compound & space group & theory & result \\
\hline
Dy$_3$Ga$_3$O$_{12}$Sc$_2$ & #1 & r²SCAN & density 7.36 g/cm³; energy above competing phases 79 meV/atom \\
EuRu2P2 & I4/mmm & r²SCAN & density 7.95 g/cm³; cohesive energy 5.40 eV/atom; states at Fermi level 0.45 per eV per atom \\
GaGeSe & #166 & r²SCAN & density 4.92 g/cm³; energy above competing phases 7 meV/atom; cohesive energy 3.54 eV/atom \\
CuKPtS$_3$ & #63 & r²SCAN & density 5.30 g/cm³; energy above competing phases 103 meV/atom; cohesive energy 3.82 eV/atom; states at Fermi level 0.34 per eV per atom \\
Ca$_3$O$_6$Te & #148 & r²SCAN & density 4.07 g/cm³; energy above competing phases -75 meV/atom; cohesive energy 5.18 eV/atom \\
NiP$_4$Pt & #33 & r²SCAN & density 7.16 g/cm³; energy above competing phases 28 meV/atom; cohesive energy 4.57 eV/atom \\
Ag$_{48}$HgS$_{23}$ & #38 & r2SCANh & density 6.78 g/cm³; energy above competing phases 22 meV/atom \\
LiPbB5O10 & P21/c & r²SCAN & density 4.65 g/cm³; energy above competing phases 80 meV/atom; cohesive energy 5.99 eV/atom \\
Hf5TlPbB8 & P3m1 & r²SCAN & density 11.98 g/cm³; cohesive energy 6.58 eV/atom; states at Fermi level 0.193 per eV per atom \\
Bi$_3$S$_3$Se & #11 & r2SCAN+rVV10 & density 6.76 g/cm³; energy above competing phases 123 meV/atom; cohesive energy 3.10 eV/atom; states at Fermi level 0.27 per eV per atom \\
ScFe6Sn5Ge & P-6m2 & r²SCAN & density 8.09 g/cm³; energy above competing phases 60 meV/atom; cohesive energy 4.10 eV/atom; states at Fermi level 0.42 per eV per atom \\
FK$_3$Pt & #221 & r²SCAN & density 4.21 g/cm³; energy above competing phases 91 meV/atom; cohesive energy 3.00 eV/atom \\
MgRuSi & #129 & r²SCAN & density 5.10 g/cm³; energy above competing phases 11 meV/atom; cohesive energy 4.73 eV/atom; states at Fermi level 0.39 per eV per atom \\
GaLi$_2$Ta & #216 & r²SCAN & density 7.28 g/cm³; energy above competing phases 483 meV/atom; cohesive energy 3.25 eV/atom; states at Fermi level 0.35 per eV per atom \\
BaBiTe2F & P21/m & vdW-DF3-opt2 & density 6.50 g/cm³; energy above competing phases 51 meV/atom \\
LiNbO3-type MgO$_3$Sn & - & r²SCAN & density 5.71 g/cm³; energy above competing phases 5 meV/atom; cohesive energy 4.99 eV/atom \\